reaction IrCp(CO)2(g) + 9/5 N2H4(g) → Ir(s) + 18/5 HCN(g) + 2 CO(g) + 3/2 H2(g) + 7/5 CH4(g) by r2SCAN+rVV10//rev-vdW-DF2 (remark: this method missed its lab check, putting depositions too far uphill) => electronic reaction energy 3.74 eV, reaction free energy with each gas at 1 bar (200 °C) -1.06 eV, reaction free energy with each gas at 1 bar (300 °C) -1.89 eV, reaction free energy with each gas at 1 bar (400 °C) -2.72 eV
reaction Pt(acac)2(g) + 3/2 SiH(CH3)3(g) → Pt(s) + 3/2 SiH3OC(CH3)(CHC(CH3)(O))(g) + 1/2 CH3C(CH2)OH(g) + 5/2 C2H4(g) + 1/2 HCHO(g), acac: acetylacetonate by RPBE//rev-vdW-DF2 (remark: this method missed its lab check, putting depositions too far uphill) => electronic reaction energy 3.18 eV, reaction free energy with each gas at 1 bar (200 °C) 0.98 eV, reaction free energy with each gas at 1 bar (300 °C) 0.59 eV, reaction free energy with each gas at 1 bar (400 °C) 0.20 eV
the reaction 3 MoBr4(g) + SiHCl3(g) + 11/2 H2(g) → Mo3Si(s) + 3/2 Br2(g) + 9 HBr(g) + 3 HCl(g) by r2SCAN+rVV10//rev-vdW-DF2 (remark: this method missed its lab check, putting depositions too far uphill) => electronic reaction energy 6.24 eV, reaction free energy with each gas at 1 bar (200 °C) 3.77 eV, reaction free energy with each gas at 1 bar (300 °C) 3.28 eV, reaction free energy with each gas at 1 bar (400 °C) 2.81 eV
reaction Ni(acac)2(g) + 6 HCOOH(g) → Ni(s) + 16 CO(g) + 13 H2(g), acac: acetylacetonate by optB88-vdW//rev-vdW-DF2 (remark: this method missed its lab check, putting depositions too far uphill) => electronic reaction energy 19.89 eV, reaction free energy with each gas at 1 bar (200 °C) 1.69 eV, reaction free energy with each gas at 1 bar (300 °C) -1.37 eV, reaction free energy with each gas at 1 bar (400 °C) -4.45 eV